DFT results

[GAM] Ga₆AlAsSb₆ (R3m, no. 160), neutral point defect Al_Sb (site 5 of 6), 42-atom cell, from the pure elements (remark: doubtful: it includes the strain energy of another functional's geometry): formation energy E_f = 2.51 eV
[rVV10] ordered W₀.₈Mo₀.₂S₂ (R3m, no. 160), neutral point defect V_S (site 8 of 10), 45-atom cell, from the pure elements: formation energy E_f = 3.17 eV
[r2SCAN] Sr₄RuFe₃O₁₂ (P4/mmm, no. 123), neutral point defect Oᵢ, 40-atom cell, from the pure elements (remark: doubtful): formation energy E_f = 4.57 eV
[PET-OMAD-S (machine-learned potential)] Pd₃Sb₂S₂ (I2₁3, no. 199), neutral point defect Sb_S, 28-atom cell, from the pure elements: formation energy E_f = 0.50 eV
[mBEEF] Ta3Sn (P4/mmm), neutral Ta vacancy (site 1 of 2), 32-atom cell, Sn-rich (remark: doubtful: it includes the strain energy of another functional's geometry): formation energy E_f = 2.63 eV
[PBEsol] Cd2HfSnO6 (R3), neutral O vacancy (site 2 of 2), 30-atom cell, from the pure elements (remark: doubtful: a label or description may not fit the structure that was computed): formation energy E_f = 3.80 eV
[OFR2] YAlSn₂ (P4/mmm, no. 123), neutral point defect V_Sn, 32-atom cell, from the pure elements (remark: doubtful: it includes the strain energy of another functional's geometry): formation energy E_f = 0.72 eV
[LAK] FrBe2BO3F2 (R32), neutral Fr vacancy, 36-atom cell, from the pure elements (remark: doubtful: it includes the strain energy of another functional's geometry): formation energy E_f = 6.83 eV
[PBEsol] Ti6PdIn (Pm-3), neutral Pd vacancy, 32-atom cell, from the pure elements: formation energy E_f = 4.29 eV
[MS0] Pb4CdS5 (Immm), neutral Pb vacancy (site 2 of 2), 30-atom cell, from the pure elements (remark: doubtful: it includes the strain energy of another functional's geometry): formation energy E_f = 2.14 eV
[BEEF-vdW] ScCu₉In₂ (C2/m, no. 12), neutral point defect Cu_In, 36-atom cell, from the pure elements (remark: doubtful: it includes the strain energy of another functional's geometry): formation energy E_f = 0.05 eV
[rVV10] Pt₃S₂Se₂Te₂ (C2/m, no. 12), neutral point defect Ptᵢ, 27-atom cell, from the pure elements: formation energy E_f = 1.22 eV
[r2SCAN] Y₂Pt₃AlSi₄ (P4̄m2, no. 115), neutral point defect V_Pt (4-fold site), 30-atom cell, from the pure elements: formation energy E_f = 3.29 eV
[r2SCAN] Zn6S5Se (P31m), neutral Se-on-S antisite (site 1 of 2), 36-atom cell, from the pure elements: formation energy E_f = 0.39 eV
[r2SCAN] Nb8As3P5 (Cmm2), neutral As vacancy (site 1 of 2), 32-atom cell, from the pure elements: formation energy E_f = 3.83 eV
[PBEsol] ScAgTe₂ (P2/m, no. 10), neutral point defect V_Sc (site 1 of 2), 32-atom cell, from the pure elements: formation energy E_f = 3.60 eV
[PBEsol] Hf₅NbN₆ (P6̄m2, no. 187), neutral point defect V_Nb, 48-atom cell, from the pure elements: formation energy E_f = 3.20 eV
[r2SCAN+SOC] Ba2ZnSi3 (Fmmm), neutral Ba vacancy (next to 8 Si and 4 Zn), 24-atom cell, from the pure elements: formation energy E_f = 2.43 eV
[OFR2] Hf₂Mo₃Si (P6₃/mmc, no. 194), neutral point defect Si_Hf, 36-atom cell, from the pure elements (remark: doubtful: it includes the strain energy of another functional's geometry): formation energy E_f = 1.71 eV
[r2SCAN-L] Ba₂Ta₅O₉ (P4/mmm, no. 123), neutral point defect V_Ta (6-fold site), 32-atom cell, from the pure elements (remark: doubtful: it includes the strain energy of another functional's geometry): formation energy E_f = 4.52 eV
[PBEsol] Fe₁₂B₅Si (Immm, no. 71), neutral point defect B_Fe (3-fold site), 36-atom cell, from the pure elements (remark: doubtful: the run may have ended in a false, metastable or unconverged electronic or spin state): formation energy E_f = 1.35 eV
[PBEsol] Ba₂TiSnO₆ (Amm2, no. 38), neutral point defect Cuᵢ, 30-atom cell, from the pure elements: formation energy E_f = 4.58 eV
[HSE06] Ba₄Nb₃O₁₀ (I4/mmm, no. 139), neutral point defect V_O (site 2 of 4), 34-atom cell, from the pure elements (remark: doubtful: it includes the strain energy of another functional's geometry): formation energy E_f = 6.61 eV
[PBEsol] HfNb2VN4 (P3m1), neutral N vacancy (next to 3 Hf and 3 Nb), 32-atom cell, from the pure elements: formation energy E_f = 3.47 eV
[PBEsol] SrAgGe₃ (I4mm, no. 107), neutral point defect V_Ag, 25-atom cell, from the pure elements: formation energy E_f = 0.62 eV
[HSE06+D3(BJ)] copper(I) telluride (Cmcm, no. 63), neutral point defect V_Cu (11-fold site), 36-atom cell, Te-rich (remark: doubtful: it includes the strain energy of another functional's geometry): formation energy E_f = 0.77 eV
[HSE06] In₂GaAl₅N₈ (Cm, no. 8), neutral point defect V_N (site 7 of 8), 32-atom cell, from the pure elements (remark: doubtful: it includes the strain energy of another functional's geometry): formation energy E_f = 4.32 eV
[HSE06] Ru₃Co (P6̄m2, no. 187), neutral point defect Co_Ru (next to 3 Co and 9 Ru), 36-atom cell, Co-rich (remark: doubtful: it includes the strain energy of another functional's geometry): formation energy E_f = -1.40 eV
[PET-OMAD-S (machine-learned potential)] HfRh₄Zn₂Ga (P4/mmm, no. 123), neutral point defect Hf_Rh, 32-atom cell, from the pure elements: formation energy E_f = 1.84 eV
[r2SCAN] Fe7Co (I4/mmm), neutral Fe vacancy (site 1 of 3), 32-atom cell, Co-rich: formation energy E_f = 1.68 eV
[r2SCAN] MgCd₆Se₃Te₄ (R3m, no. 160), neutral point defect V_Te (site 2 of 4), 42-atom cell, from the pure elements: formation energy E_f = 2.79 eV
[r2SCAN] ordered CdSe₀.₇₅Te₀.₂₅ (Pm, no. 6), neutral point defect Hᵢ, 32-atom cell, from the pure elements: formation energy E_f = 2.07 eV